{"formula": "low-density amorphous InGaZnO4 (5.24 g/cm³)", "case": "O atom (bonded to 1 In and 2 Ga at 1.82 to 2.25 Å), quenched sample no. 6, free of defects", "xc": "HSE06 on r2SCAN geometries", "remark": "such values missed their lab check; a learned potential made the glass", "nuclear quadrupole coupling constant C_Q of ¹⁷O [MHz]": 5.17}